First-principles data

crystal & symmetry & method & result \\
\hline
tetragonal CaEuPb$_{2}$ & No. 123 & DFT-r2SCAN & interband ε2 (3 eV) 9.7; interband ε2 (5 eV) 7.0 \\
orthorhombic AlGaScZn & No. 47 & DFT-r2SCAN & interband ε2 (0.5 eV) 19; interband ε2 (0.75 eV) 20; interband ε2 (1 eV) 20; interband ε2 (1.25 eV) 20; interband ε2 (1.5 eV) 22; interband ε2 (2 eV) 32 \\
monoclinic Co$_{3}$MgP$_{2}$ & No. 12 & DFT-r2SCAN & interband ε2 (3 eV) 13; interband ε2 (5 eV) 7.0 \\
orthorhombic Cu$_{2}$La$_{2}$Si$_{3}$ & No. 63 & DFT-r2SCAN & interband ε2 (3 eV) 15; interband ε2 (5 eV) 9.8 \\
cubic BiLa$_{3}$N & No. 221 & r2SCAN+rVV10 & interband ε2 (0.5 eV) 21; interband ε2 (0.75 eV) 36; interband ε2 (1 eV) 17; interband ε2 (1.25 eV) 12; interband ε2 (1.5 eV) 11; interband ε2 (2 eV) 7.7 \\
SrGa2Al3 & C2/m & DFT-r2SCAN & interband ε2 (0.5 eV) 69; interband ε2 (0.75 eV) 49; interband ε2 (1 eV) 44; interband ε2 (1.25 eV) 43; interband ε2 (1.5 eV) 34; interband ε2 (2 eV) 30 \\
tetragonal Cu$_{4}$Pt & No. 87 & DFT-r2SCAN & interband ε2 (0.5 eV) 63; interband ε2 (0.75 eV) 37; interband ε2 (1 eV) 20; interband ε2 (1.25 eV) 18; interband ε2 (1.5 eV) 17; interband ε2 (2 eV) 15 \\
Cs2RbAg2F7 & I4/mmm & DFT-r2SCAN & interband ε2 (3 eV) 0.07; interband ε2 (5 eV) 0.02 \\
Ba2BiHfO6 & I4/m & DFT-r2SCAN & interband ε2 (3 eV) 0.52; interband ε2 (5 eV) 1.2 \\
Ti4C2SbTe & P-6m2 & DFT-r2SCAN & interband ε2 (3 eV) 12; interband ε2 (5 eV) 13 \\
tetragonal In$_{3}$MgPt$_{4}$ & No. 139 & DFT-r2SCAN & interband ε2 (3 eV) 10; interband ε2 (5 eV) 7.4 \\
orthorhombic GeSnY & No. 63 & DFT-r2SCAN & interband ε2 (0.5 eV) 56; interband ε2 (0.75 eV) 35; interband ε2 (1 eV) 23; interband ε2 (1.25 eV) 22; interband ε2 (1.5 eV) 19; interband ε2 (2 eV) 16 \\
trigonal NbW$_{2}$ & No. 164 & DFT-r2SCAN & interband ε2 (0.5 eV) 35; interband ε2 (0.75 eV) 31; interband ε2 (1 eV) 29; interband ε2 (1.25 eV) 32; interband ε2 (1.5 eV) 29; interband ε2 (2 eV) 22 \\
monoclinic C$_{2}$OTi$_{3}$ & No. 12 & DFT-r2SCAN & interband ε2 (0.5 eV) 51; interband ε2 (0.75 eV) 32; interband ε2 (1 eV) 26; interband ε2 (1.25 eV) 16; interband ε2 (1.5 eV) 9.3; interband ε2 (2 eV) 5.7 \\
ZrAuZnGa & Pmmm & DFT-r2SCAN & interband ε2 (3 eV) 15; interband ε2 (5 eV) 12 \\
Ag2Au7Ge2 & Immm & DFT-r2SCAN & interband ε2 (0.5 eV) 122; interband ε2 (0.75 eV) 68; interband ε2 (1 eV) 50; interband ε2 (1.25 eV) 30; interband ε2 (1.5 eV) 22; interband ε2 (2 eV) 16 \\